Computed values

formula & space group & theory & hole mass (harmonic mean over directions) [m_e] \\
\hline
Ca2PdH4 & I4/mmm & LMBJ & 0.997 \\
rhombohedral NaSrTeI & R3m & mTASK & 1.103 \\